DFT results

Compound & Case & Theory & Remark & Result \\
\hline
α-cristobalite SiO2(101) with 4.9 single silanols per nm² & reaction O-H* + Co(iPr-amd)2 → O-Co(iPr-amd)* + HiPr-amd (first ligand exchange; iPr-amd = N,N'-diisopropylacetamidinato), 1.63 nm² cell & rev-vdW-DF2//r2SCAN+rVV10 & r2SCAN+rVV10 missed its lab check on barriers; a spin crossing wasn't calculated; its electronic state is in doubt & activation barrier (from the adsorbed state) 0.80 eV \\
β-Si3N4(0001) with 6.0 NH2 and 6.0 NH per nm² & reaction Al-N-H* + TiCl4 → Al-N-TiCl3* + HCl (next cycle's ligand exchange; following N-H* + AlMe3 → N-AlMe2* + CH4 and then N-AlMe2* + NH3 → N-AlMe(NH2)* + CH4 and then N-AlMe(NH2)* + NH3 → N-Al(NH2)2* + CH4; the grafted Al is bonded to one N and two NH2 of the surface), 1.50 nm² cell & rev-vdW-DF2//r2SCAN+rVV10 & r2SCAN+rVV10 missed its lab check on barriers & activation barrier (from the adsorbed state) 1.13 eV; transition-state energy (relative to the separated reactants) -0.78 eV; reverse barrier (from the adsorbed products) 0.31 eV; overall barrier (largest rise from any state to a later one, desorption included) 1.17 eV \\